First-principles data

Hf(MeCp)2Me(OMe) adsorbed on amorphous SiO2 with 2.1 OSiMe3 and 2.1 OH per nm², undissociated, 0.69 molecules/nm² | r²SCAN+rVV10 (remark: one small patch, and a learned potential made the glass; the surface is metastable, as it has a lower form) | Bader charge on the adsorbate (net, positive for electron loss): 0.04 e | vacuum level shift upon adsorption: -0.32 eV
gaseous ReO2Br, name: bromodioxorhenium | ωB97X-D3(BJ) | Hirshfeld charge q(Re): 0.55 e | Hirshfeld net atomic charge on each oxygen: -0.26 e | Hirshfeld charge q(Br): -0.03 e
β-silicon nitride (space group No. 176), P_{N}, 3-coordinate N site, mean N–Si bond length 1.73 Å, spin-only moments 0 μB (charge +2) and 1 μB (charge +1) | HSE06 hybrid DFT (remark: one charge is never the lowest (negative U); such values missed their lab check) | E_rel (q = +2, from the q = +1 geometry): 1.66 eV | Huang–Rhys factor S for relaxation in charge state +2 from the geometry of charge state +1: 25 | effective phonon energy ħΩ in charge state +2, along the +2/+1 configuration coordinate: 63 meV | E_rel (q = +1, from the q = +2 geometry): 2.02 eV | Huang–Rhys factor S for relaxation in charge state +1 from the geometry of charge state +2: 66 | effective phonon energy ħΩ in charge state +1, along the +2/+1 configuration coordinate: 28 meV
a-Si2N2O (NH2: 1.7 nm⁻², OH: 3.4 nm⁻², NH: 3.4 nm⁻²), reaction O-H* + HfCp(NMe2)3 → O-Hf(C5H5)(NMe2)2* + HNMe2 (HfCp(NMe2)3 = (cyclopentadienyl)tris(dimethylamido)hafnium), A = 1.18 nm² per cell | r²SCAN+rVV10 (remark: one patch of a glass that a learned potential made; the slab has a lower form) | QTAIM charge of the reacting O atom at the transition state: -1.55 e | QTAIM charge of the reacting H atom at the transition state: 0.56 e | QTAIM charge of the reacting Hf atom at the transition state: 2.35 e | QTAIM charge of the reacting N atom at the transition state: -1.24 e
gaseous GaMe3(PMe3)⁺, doublet, cation of: trimethyl(trimethylphosphine)gallium | ωB97X-D3(BJ) | minimum Ga–C distance between central atom and ligand: 1.952 Å | center-to-ligand d_max(Ga–C): 2.447 Å | R_Ga–P: 2.404 Å | min ∠C-Ga-C: 97 degrees | maximum bond angle θ(C-Ga-C): 135 degrees | smallest ∠(C–Ga–P): 96 degrees
polar orthorhombic ZrO2 (space group 29) with a cation-site Ge fraction of 3.12%, stress-free, one SQS (Zr31GeO64), homogeneous switching, polar layers become spacers and spacers become polar | GGA-PBEsol (remark: not checked against measurements) | activation barrier for ferroelectric switching: 28.3 meV per formula unit | total energy change on polarization reversal with the dopant configuration frozen: 0.0 meV per formula unit | half of the polarisation reversal 2P_s along the c-axis: 50.0 μC/cm²
nitrogen substituting for oxygen in amorphous indium gallium zinc oxide (In:Ga:Zn = 1:2:1), at an O site with original bond lengths of 1.82 and 1.90 Å (Ga–O) and 2.20 Å (In–O) | r2SCAN meta-GGA (remark: a learned potential made the glass; not checked against measurements, and a related check on crystals missed; a single hole may be bound too weakly; one site in one model) | correlation energy U: 0.13 eV
molecular N2 trapped interstitially in an amorphous In/Ga/Zn oxide, In:Ga:Zn = 3:2:1, adjacent to a void, where the charge 0 state is an N2 molecule with one N bound to Zn (2.43 Å) and one bound to no metal, Fermi energy at the conduction band edge, relative to gaseous N2 | HSE06 (relaxed in HSE06) (remark: a learned potential made the glass; not checked against measurements; without dispersion; one site in one model) | E_f (q = 0): 1.57 eV
amorphous TiO2 with 4.1 OH per nm², reaction MoCl5 → MoCl4* + Cl* at a full inhibitor layer of butylphosphonic acid (bound by BuPO3H2 + OH* → PC4H10O3* + H2O; 3.4 per nm²), 1.46 nm² cell | optB88-vdW//r²SCAN+rVV10 (remark: not checked against measurements; a product has no bond to the surface, and might desorb; a surface atom is drawn up, over an unknown barrier; one patch of a glass that a learned potential made) | energy change of reaction from isolated reactants to adsorbed products: -1.05 eV
aqueous half-reaction [Co(OH)3(H2O)3] + e⁻ ⇌ [Co(OH)3(H2O)]⁻ + 2 H2O | ωB97M-V/C-PCM//B3LYP-D4 with no outer waters and a literature proton hydration energy (remark: the same calculation in ωB97M-V/SMD missed its lab check) | E°_red (vs. SHE): 0.94 V
the reaction Cu(hfac)* + H* → Cu* + Hhfac* on Al-terminated θ-CuAl2(001), Hhfac: hexafluoroacetylacetone (enol), hfac: hexafluoroacetylacetonate | rev-vdW-DF2 (remark: a lower path, on which other bonds change too, may exist) | TS Cu···O distance (bond cleavage): 2.70 Å | O-H bond length in the transition state (forming bond): 1.22 Å | ν‡ (magnitude of the imaginary frequency, fixed slab): 1119 cm⁻¹ | transition-state net Bader charge of the adsorbate: -3.18 e | E_ZPE(TS) − E_ZPE(IS): -0.02 eV
Si(111) covered with hydrogen except at the reacting site, band of the umbrella of SiH3 bonded to Si (one mode per cell) at the reacting site after the step SiH4(g) → SiH3* + H* (at two neighbouring top atoms (bare Si and bare Si)), in-plane cell area of 1.2 nm² | rev-vdW-DF2 (remark: the product may have lower forms) | harm. freq.: 833 cm⁻¹
atomic B adsorbed on Ru(0001) | r²SCAN+rVV10//rev-vdW-DF2 (remark: the same calculation in rev-vdW-DF2 missed its lab check) | formation energy referenced to gas-phase BH3 and H2: -1.31 eV
layered hexagonal Al0.83Sc0.17N alloyed with Y (8.33% of the cation sublattice), flat layers imposed, zero external stress, random alloy modelled by one Al36Sc8Y4N48 SQS | r2SCAN meta-GGA (remark: the same calculation in HSE06 missed its lab check) | calculated E_gap (counting any defect levels): 2.22 eV
copper (space group No. 225), free-standing [100] nanowire (d = 1.68 nm), periodic cell containing 69 atoms | r2SCAN meta-GGA | electronic density of states at the Fermi energy, N(EF): 0.312 states/(eV atom)
two-atom system of uncharged Si and K in free space, lowest electronic state found, relative to the separated-atom limit | scalar-relativistic ωB97M-V (remark: not checked against measurements) | interaction energy ΔE_int at 1 Å: 82.78 eV | interaction energy ΔE_int at 1.1 Å: 54.78 eV | interaction energy ΔE_int at 1.2 Å: 36.28 eV | interaction energy ΔE_int at 1.3 Å: 24.28 eV | interaction energy ΔE_int at 1.4 Å: 16.51 eV | interaction energy ΔE_int at 1.5 Å: 11.42 eV
the reaction Al(CH3)2* → Al(CH3)* + CH3* on Al/Ni-terminated NiAl(110) | optB88-vdW//rev-vdW-DF2 (remark: the same calculation in rev-vdW-DF2 missed its lab check) | activation energy (Ea) relative to the adsorbed reactant state: 0.45 eV
gas-phase reaction In(NEt2)3 + NH3 → In(NH2)(NEt2)2 + HNEt2 | PBE0-D3(BJ) (remark: not checked against measurements; the saddle lies below the separated products; the reactants first form a complex; the barrier from the reactants' complex may be much higher) | single-step enthalpy of the transition state relative to separated reactants at 298 K: -33.4 kJ mol⁻¹ | entropy of the transition state relative to the separated reactants at 298 K and 1 bar, single step: -174 J/(mol K)
non-crystalline SiCN hydrogenated to 39 at.% H (cell formula Si36N22C28H54), one Ne atom, diffusion bottleneck in a single cell, its center 2 Å from the closest atom of the guest-free glass, closest contact d(Ne–H) = 2.13 Å | transition-state theory on r²SCAN+rVV10 (remark: not checked against measurements; the glass is a bond-switching model; uncertain by an order of magnitude or more; a real film may be far more permeable) | log₁₀ gas permeability in mol·m/(m²·s·Pa), that cell, dilute limit, 25 °C: -15.0 | log₁₀ gas permeability in mol·m/(m²·s·Pa), that cell, dilute limit, 200 °C: -14.4 | log₁₀ gas permeability in mol·m/(m²·s·Pa), that cell, dilute limit, 400 °C: -14.1
ferroelectric Pca2_1 Hf0.5Zr0.5O2(001) film sandwiched between Pd(111) electrodes under short-circuit conditions, single-domain ordered-alloy film of 8 cation layers, abrupt interfaces, fcc-Pd coherently strained to the film, cubic fluorite as the polarization reference | PBEsol on r²SCAN+rVV10 geometries (remark: the same calculation in r2SCAN+rVV10 missed its lab check; the electrode is strained by up to 5.4%; includes any change in the interface's bonding) | ΔΦB for electrons (P away from electrode − P toward electrode): -0.31 eV
indium nitride (space group No. 186), As_In at the (0001) I2 stacking fault, charge state 0 | r2SCAN meta-GGA (remark: the charge may not stay on the guest) | arsenic Bader net charge at the nearest site to the fault plane: 2.11 e | d_min(As–X) at the site nearest the fault plane, X = any neighboring atom: 1.858 Å | Bader charge of As far from the fault: 2.12 e | dNN(As) far from the fault: 1.856 Å | relaxation volume Ω_rel in the bulk-like region distant from the fault: -4.0 Å³
gas-phase dissociative electron attachment e⁻ + EtNH2 → NH2CH2CH2 + H⁻, parent molecule: ethylamine | ωB97M-V//ωB97X-D3(BJ) (remark: not checked against measurements) | minimum energy thermochemically required for the reaction at 0 K: 3.54 eV
amorphous InGaZnO_x (In/Ga/Zn molar ratio 5/1/3), In atom (neighbours O at 2.06, 2.12, 2.21, 2.23, 2.28 and 2.57 Å; nearest metal In at 3.18 Å; 4.34 Å from the defect) at an O vacancy (charge +1; the missing O was bonded to 4 In; nearest metals In at 2.0 Å, In at 2.3 Å, In at 2.4 Å, In at 2.6 Å and In at 3.7 Å) | LAK on r²SCAN geometries (remark: not checked against measurements; a learned potential made the glass; it may ionize in a larger cell; the isotropic part lacks core polarization; this form is never the stable one in HSE06) | isotropic hyperfine interaction with the indium-115 nucleus: 106 MHz | ¹¹⁵In hyperfine coupling tensor principal component (smallest in magnitude): 104 MHz | intermediate-magnitude principal value of the ¹¹⁵In hyperfine tensor: 104 MHz | principal hyperfine parameter Aii of ¹¹⁵In (largest in magnitude): 109 MHz
the gas-phase dissociative ionization e⁻ + SnCl2(AsH3) → SnCl(AsH3)⁺ + Cl + 2 e⁻ | B2GP-PLYP-D3(BJ)//ωB97X-D3(BJ) (remark: not checked against measurements) | minimum energy thermochemically required for the reaction at 0 K: 10.32 eV
model structure 2 for the SiO2-on-Si(001) system, mean line of the regular Si atoms inside the Si in a stack | r²SCAN ΔSCF on HSE06 geometries (remark: one small model of the interface) | EB(Si 2p) relative to E_VBM(Si), calibrated to one measured peak: 99.29 eV
iridium (space group No. 225), impurity-diffusion jump of one rhenium atom into a neighboring iridium vacancy, migration path of 2.72 Å, initial-to-final site vector (0, 0.5, 0.5) in crystal coordinates | RPBE + a wind-force scattering model (remark: the same calculation in r2SCAN missed its lab check; not relaxed in its magnetic state; its sign is often wrong in transition metals) | electromigration wind-force coefficient K, Z*_wind × ρ, with j parallel to the jump vector (negative = force in the direction of electron flow): 168 μΩ-cm
m-hafnium oxide, O_{i}-O_{i} pair, most favourable atomic arrangement for each defect charge | HSE06 hybrid DFT (remark: the supercell may bias an open shell's anisotropy; not checked against measurements) | rate of change of the formation energy with equibiaxial tensile strain in (001), charge +1, Fermi level at the top of the valence band: -100 meV/% | dE^f/dε under [100] uniaxial tension, charge state +1, EF = EV: -8 meV/%
EI fragmentation RhCl(OH) + e⁻ → [OH]⁺ + RhCl + 2e⁻ (gas phase) | CCSD(T)//ωB97X-D3(BJ) (remark: not checked against measurements) | minimum energy thermochemically required for the reaction at 0 K: 16.00 eV
the reaction Ti(N(CH3)2)2(C2H4)Cl* → Ti(N(CH3)2)2Cl* + C2H4* on Al-terminated γ-TiAl(110) | r²SCAN+rVV10//rev-vdW-DF2 (remark: the same calculation in rev-vdW-DF2 missed its lab check; the energy of spin polarization is rev-vdW-DF2's; the program warned about an electronic state; the slab's lower magnetic state isn't used) | activation energy (Ea) relative to the adsorbed reactant state: 0.74 eV
B2H6/α-Al2O3(0001) (clean surface), undissociated, 0.73 molecules/nm² | ωB97M-V//r²SCAN+rVV10 (remark: not checked against measurements) | electronic adsorption energy ΔE_ads, exothermic negative: -0.63 eV
Al-substituted InGaZnO4 (R3m, 25% of the Zn sublattice, 3.1×10²¹ cm⁻³), crystalline, separate Ga and Zn layers, periodic dopants (q = 0), undoped r2SCAN cell, w/o SOC | TASK on r²SCAN geometries (remark: not checked against measurements) | change in CBM energy due to doping, with the host atom cores as reference: -0.171 eV | unfolded weight at the conduction band edge Ec: 99 % | projection of the CBM state onto Al: 1.3 %
Mg4Rh7As6 (space group No. 229), after r2SCAN structural relaxation | PBEsol + Boltzmann transport with a constant mean free path (remark: the same calculation in r2SCAN missed its lab check) | ordinary Hall coefficient for ωcτ ≪ 1 at 295 K (RH < 0 for electrons): -1.94 ×10⁻¹⁰ m³/C